| formula | space group | case | theory | electron affinity χ [eV] |
|---|---|---|---|---|
| AlIn3O6(11-20) slab | P-6m2 | thickness t = 6.8 Å | HSE06 | 4.30 |
| ClHgTl(1 0 0) slab | P4/nmm | thickness t = 10.9 Å | WC | 3.93 |
| Ge2SiSn3(1 0 0) slab | I-4m2 | d_slab = 8.6 Å, hydrogen termination | PBEsol | 3.69 |
| Al3Ga2N5(1 0 0) slab | C2/m | thickness t = 9.8 Å | HSEsol | 2.36 |